* ordered Ga1.5Al0.5O3 in Cm, uniaxial strain ∥ [010]: -0.8%: DFT-PBE cell length a 12.36 Å, b 3.015 Å, lattice constant c 5.837 Å, ρ_calc 5.225 g/cm³, mean nearest-neighbor separation 1.877 Å, minimum first-shell coordination distance d_min of O 1.854 Å
* Cu3In5Sn3Sb in Amm2, uniaxial strain ∥ [010]: -0.8%: DFT-PBEsol cell length a 4.504 Å, b 9.225 Å, lattice constant c 13.44 Å, ρ_calc 7.392 g/cm³, mean nearest-neighbor separation 2.729 Å, minimum first-shell coordination distance d_min of In 2.655 Å
* PbSn4S5 in I4/mmm, uniaxial strain ∥ [110]: +1%: DFT-PBEsol cell length a 4.100 Å, lattice constant c 28.84 Å, ρ_calc 5.769 g/cm³, mean nearest-neighbor separation 2.839 Å, minimum first-shell coordination distance d_min of S 2.820 Å, longest S–X distance (X = first-shell neighbor) 2.954 Å; vs expt.: unstrained PbSn4S5 (montesite): density 5.66 g/cm³ (natural, massive; species status uncertain)
* CuPt-ordered Ga0.5Al0.5As in R3m, uniaxial strain ∥ [0001]: -1.5%: DFT-PBEsol cell length a 4.036 Å, lattice constant c 19.40 Å, ρ_calc 4.489 g/cm³, mean nearest-neighbor separation 2.446 Å, minimum first-shell coordination distance d_min of As 2.442 Å, longest As–X distance (X = first-shell neighbor) 2.464 Å
* elemental iron in I4/mmm, (110) plane strained biaxially by -3.6%: DFT-PBE cell length a 2.422 Å, lattice constant c 3.548 Å, ρ_calc 8.939 g/cm³, mean nearest-neighbor separation 2.422 Å, minimum first-shell coordination distance d_min of Fe 2.422 Å, longest Fe–X distance (X = first-shell neighbor) 2.508 Å; vs expt.: unstrained Fe (α, Im-3m): density 7.87 g/cm³
* TiVSiGe in Pmm2: DFT-PBE cell length a 3.238 Å, b 7.872 Å, lattice constant c 4.642 Å, ρ_calc 5.600 g/cm³, mean nearest-neighbor separation 2.574 Å, minimum first-shell coordination distance d_min of Ge 2.564 Å
* Eu3AlSb3 in Cmce: PBE+U cell length a 20.39 Å, b 6.890 Å, lattice constant c 13.52 Å
* Ba2TiSnO6 in P4/mmm, (110) plane strained biaxially by -0.75%: DFT-PBEsol cell length a 4.062 Å, lattice constant c 8.037 Å, ρ_calc 6.729 g/cm³, mean nearest-neighbor separation 2.159 Å, minimum first-shell coordination distance d_min of Ti 1.934 Å, longest Ti–X distance (X = first-shell neighbor) 2.031 Å
* MnFeCo2 in Imm2, -2.4% biaxial strain in the (001) plane: DFT-PBEsol cell length a 2.724 Å, b 3.863 Å, lattice constant c 8.107 Å, ρ_calc 8.900 g/cm³, mean nearest-neighbor separation 2.364 Å, minimum first-shell coordination distance d_min of Fe 2.364 Å
* ordered MoSe0.25Te1.75 in Pm, uniaxial strain ∥ [100]: +1%: PBE+D3(BJ) cell length a 6.376 Å, b 3.412 Å, lattice constant c 13.13 Å, ρ_calc 7.932 g/cm³, mean nearest-neighbor separation 2.677 Å, minimum first-shell coordination distance d_min of Se 2.516 Å
* Ba4EuTi2N6 in P-1: PBE+U cell length a 6.471 Å, b 9.481 Å, lattice constant c 9.724 Å
* ordered In0.5Al0.5GaS3 in Cm, uniaxial strain ∥ [010]: +0.75%: DFT-PBEsol cell length a 15.61 Å, b 3.706 Å, lattice constant c 7.072 Å, ρ_calc 3.931 g/cm³, mean nearest-neighbor separation 2.320 Å, minimum first-shell coordination distance d_min of Al 2.381 Å